Rb₂BaZn₂S₄ [C2/m, monoclinic] was studied in r2SCAN+rVV10, where its field gradient Vzz (Rb) equals 2.16 ×10²¹ V/m², its field gradient's asymmetry (Rb) equals 0.56, its quadrupole coupling size (Rb) equals 6.97 MHz, its highest NQR line (Rb) equals 3.66 MHz, its field gradient Vzz (Ba) equals 13.6 ×10²¹ V/m² and its field gradient's asymmetry (Ba) equals 0.80.
TiNbAs [Pnma, orthorhombic] was studied in DFT (r2SCAN), where its permittivity at 633 nm (ε1) equals 1.4 and its permittivity at 633 nm (ε2) equals 26.